DFT results

Task: estimate the PET-OMat-S (machine-learned potential) result for Cu$_{2}$AsCl(11$\bar{2}$0) surface in No. 156 (film 6.6 angstroms in thickness).
Answer: surface energy -0.04 J/m^2

Task: estimate the PET-OMAD-S (machine-learned potential) result for the (110) surface of Ti3RuPd4 in P4/mmm (4.5 Å film).
Answer: surface energy 1.70 J/m^2

Q: What does r2SCAN+SOC give for TaIr$_{2}$Cu(100) surface in No. 139 (film 4.0 angstroms in thickness) (remark: doubtful: it includes the strain energy of another functional's geometry)?
A: The surface energy is 2.92 J/m^2.

Q: What does PET-OMat-S (machine-learned potential) give for NbAu$_{2}$Zn$_{3}$(101) surface in No. 123 (film 11.1 angstroms in thickness)?
A: The surface energy is 1.15 J/m^2.

Task: estimate the HSE result for RbAuC$_{2}$(110) surface in No. 123 (film 15.8 angstroms in thickness).
Answer: surface energy 0.13 J/m^2

Q: What does BEEF-vdW give for Rh$_{8}$Cu(110) surface in No. 139 (film 16.9 angstroms in thickness) (remark: doubtful: it includes the strain energy of another functional's geometry)?
A: The surface energy is 2.23 J/m^2.

Task: estimate the HSE result for RuIr$_{3}$(110) surface in No. 123 (film 7.6 angstroms in thickness) (remark: doubtful: it includes the strain energy of another functional's geometry).
Answer: surface energy 3.51 J/m^2

Task: estimate the rev-vdW-DF2 result for NbIr$_{4}$Al$_{5}$(101) surface in No. 123 (film 8.7 angstroms in thickness) (remark: doubtful: it includes the strain energy of another functional's geometry).
Answer: surface energy 2.77 J/m^2

Q: What does GGA-PBEsol give for iron vanadate-IV(001) surface (film 7.1 angstroms in thickness) (remark: not the ground state)?
A: The surface energy is 1.07 J/m^2.

Q: What does HSE12 give for the (110) surface of WPd4Au in Pmmm (6.8 Å film) (remark: doubtful: it includes the strain energy of another functional's geometry)?
A: The surface energy is 1.57 J/m^2.

Task: estimate the vdW-DF-C09 result for MgBiS$_{2}$Br(100) surface in No. 12 (film 6.3 angstroms in thickness) (remark: doubtful: it includes the strain energy of another functional's geometry).
Answer: surface energy 0.68 J/m^2

Task: estimate the DFT-LDA result for VMn$_{2}$Zn(110) surface in No. 123 (film 4.1 angstroms in thickness) (remark: doubtful: it includes the strain energy of another functional's geometry).
Answer: surface energy 2.83 J/m^2

Task: estimate the HSE result for Hg$_{2}$Zn$_{2}$S$_{3}$Se(010) surface in No. 8 (film 4.0 angstroms in thickness).
Answer: surface energy 0.19 J/m^2

Task: estimate the r²SCAN result for SrCaSi(110) surface in No. 216 (film 7.8 angstroms in thickness).
Answer: surface energy 0.71 J/m^2

Q: What does HSE give for IrAu$_{8}$(110) surface in No. 139 (film 18.2 angstroms in thickness) (remark: doubtful: it includes the strain energy of another functional's geometry)?
A: The surface energy is 0.99 J/m^2.

Q: What does GGA-PBEsol give for the (101) surface of HfPd4Zn5 in P4/mmm (9.1 Å film)?
A: The surface energy is 1.80 J/m^2.

Task: estimate the PET-OMAD-S (machine-learned potential) result for the (110) surface of rock-salt GaN in Fm-3m (10.5 Å film).
Answer: surface energy 1.93 J/m^2

Q: What does HSE give for V$_{4}$Pd(100) surface in No. 69 (film 7.7 angstroms in thickness) (remark: doubtful: it includes the strain energy of another functional's geometry)?
A: The surface energy is 2.48 J/m^2.

Q: What does PET-OMat-S (machine-learned potential) give for Cu$_{3}$Al$_{5}$(100) surface in No. 12 (film 4.6 angstroms in thickness)?
A: The surface energy is 1.03 J/m^2.

Q: What does MACE-MPA-0 (machine-learned potential) give for La$_{5}$GaSe$_{4}$(100) surface in No. 87 (film 19.2 angstroms in thickness)?
A: The surface energy is 0.78 J/m^2.

Task: estimate the GGA-PBEsol result for Pd$_{7}$GaAs$_{2}$(100) surface in No. 139 (film 7.9 angstroms in thickness).
Answer: surface energy 1.21 J/m^2

Task: estimate the r2SCAN+D3(BJ) result for Pd$_{7}$Al$_{3}$(110) surface in No. 12 (film 7.7 angstroms in thickness) (remark: doubtful: it includes the strain energy of another functional's geometry).
Answer: surface energy 2.18 J/m^2

Task: estimate the SevenNet-l3i5 (machine-learned potential) result for ScTi$_{4}$Ir$_{5}$(110) surface in No. 123 (film 4.2 angstroms in thickness).
Answer: surface energy 1.73 J/m^2

Task: estimate the HSE result for the (10-10) surface of Zr6RuIn in R-3 (11.7 Å film) (remark: doubtful: it includes the strain energy of another functional's geometry).
Answer: surface energy 1.89 J/m^2

Task: estimate the r²SCAN result for RbLiBr$_{2}$(100) surface in No. 71 (film 6.4 angstroms in thickness).
Answer: surface energy 0.27 J/m^2

Q: What does HISS give for In$_{2}$Al$_{3}$P$_{2}$As$_{3}$(100) surface in No. 5 (film 4.5 angstroms in thickness) (remark: doubtful: it includes the strain energy of another functional's geometry)?
A: The surface energy is 1.32 J/m^2.

Task: estimate the r²SCAN result for the (001) surface of Nb2WMo6 in C2/m (9.8 Å film).
Answer: surface energy 3.16 J/m^2

Task: estimate the r2SCAN+rVV10 result for the (010) surface of RuNi5 in Pmmn (3.7 Å film) (remark: doubtful: it includes the strain energy of another functional's geometry).
Answer: surface energy 2.67 J/m^2

Q: What does MACE-MPA-0 (machine-learned potential) give for the (110) surface of NbMnCoGa in F-43m (8.3 Å film)?
A: The surface energy is 1.73 J/m^2.

Q: What does SevenNet-l3i5 (machine-learned potential) give for YNi$_{4}$P$_{2}$(001) surface in No. 136 (film 5.3 angstroms in thickness)?
A: The surface energy is 1.58 J/m^2.

Task: estimate the DFT-LDA result for Cr$_{2}$As(100) surface in No. 129 (film 7.0 angstroms in thickness) (remark: doubtful: it includes the strain energy of another functional's geometry).
Answer: surface energy 2.27 J/m^2

Q: What does GGA-PBEsol give for PdAuCu$_{3}$(001) surface in No. 15 (film 6.5 angstroms in thickness)?
A: The surface energy is 1.46 J/m^2.